DFT results

| Compound | Space group | Functional | Energy of mixing from LaY2Sc3O9 and LaBi2Sc3O9 in the Cm structure [meV/atom] |
|---|---|---|---|
| monoclinic LaYBiSc3O9 | Cm, #8 | r2SCAN | -2.044 |